Simulation summary

bare monoclinic ZrO2(-111), surface Zr atom (bonded to 7 O; 1.4 Å below the adsorbate-free surface's top heavy atom) beside reacted ClF3 (split into ClF (on O and Zr) and 2 × F (on Zr)), coverage 0.75 per nm²; HSE06 ΔSCF on r2SCAN+rVV10 geometries (remark: its lab check passed, but had no case like this; its calibration, in a metal, may not carry over; other products may be lower; less sure for a transition metal in a compound); Zr 3d5/2 BE (vs. E_vac of the adsorbate-free surface, one-point calibration to experiment) 186.84 eV